First-principles data

formula & theory & remark & result \\
\hline
Sb(0001) coating on Sc2Si2O7(110) (thortveitite type) & r2SCAN+rVV10 & this method failed a lab check: a work of adhesion's change between two substrates & work of separation W_sep 0.340 J/m²; work of adhesion (limited to the metal's work of cohesion) 0.336 J/m²; θ_c 83.2 ° \\
Li(110) (Im-3m)/Mn3Ga(100) (I4/mmm), fit 2 & r2SCAN+rVV10 & - & work of separation W_sep 1.92 J/m²; minimum atom–atom distance between film and substrate 2.65 Å; contact potential difference -1.20 eV \\
ZrN(100) (Fm-3m)/NbB(010) (Cmcm) & r2SCAN+rVV10 & - & work of separation W_sep 5.59 J/m²; minimum atom–atom distance between film and substrate 2.21 Å; contact potential difference -1.94 eV \\
Pm-3m RuAl(100) on Fm-3m Ag(100), fit 4 & r2SCAN+rVV10 & - & work of separation W_sep 3.71 J/m²; minimum atom–atom distance between film and substrate 2.84 Å; contact potential difference 0.0439 eV \\